DFT results

Within PET-OMat-S (machine-learned potential), AgPd₃Hf₂ (P4mm, No. 99) is found to have a mean atomic volume of 17.5 A^3/atom.